With PBE, we obtain for a hexagonal Lu₂In(0001) slab (P6₃/mmc, hexagonal) a surface energy of 1.18 J/m².

Calculations on hexagonal LaPtSb (P6₃/mmc, hexagonal) with r2SCAN yield a volume of 25.6 Å³ per atom.

Calculations on the (102) surface of CsCu4Se3 (P4/mmm) with PBE yield a work function of 4.14 eV.

Calculations on monoclinic Sm₃ReO₈ (P2₁/c, monoclinic) with r2SCAN yield a formation energy of -3.10 eV per atom.

Calculations on trigonal Li₂ZrN₂ (P-3m1, trigonal) with r2SCAN+rVV10 yield a calculated band gap of 2.11 eV.

With HSE06+D3, we obtain for monoclinic PbMgI₄ (C2/m, monoclinic) a calculated least direct gap of 3.43 eV, a density of 5.59 g/cm³ and an energy above competing phases of 22 meV/atom.

Calculations on Zr4Pt4Ga2SbHTe (P1) (no spin) with r2SCAN yield a calculated least direct gap of 0.93 eV.

Calculations on 2H-PbI₂ with r2SCAN+rVV10 yield a magnetic moment of 0.00 μB per atom.

Calculations on H3CO–Si(O)–O–Si(O)–Br dimers at +1% strain with VASP (PBE, initial state) yield a O 1s shift of -0.50 eV, a Si 2p shift of the left atom of 0.68 eV and a Si 2p shift of the right atom of 1.11 eV.

Calculations on P-AuBr with r2SCAN+rVV10 yield an exfoliation energy of 16.2 meV/Å².

With r2SCAN, we obtain for cubic MgCu (Pm-3m, cubic) a formation energy of -0.06 eV per atom.

Calculations on tetragonal Rh₂BeTe (P4/nmm, tetragonal) with PBE yield a magnetic moment of 0.00 μB per atom.

With r2SCAN, we obtain for Ba2PtH6 (Cmce) a volume of 14.5 Å³ per atom.

Calculations on a tetragonal LaAlN₂(110) slab (I-42d, tetragonal) with r2SCAN+rVV10 yield a surface energy of 1.36 J/m².

Calculations on orthorhombic IrInSn (Fddd, orthorhombic) with r2SCAN yield a formation energy of -0.21 eV per atom.

Calculations on cubic CsHgCl3 (Pm-3m) with HSE06+D3 yield a calculated band gap of 0.50 eV.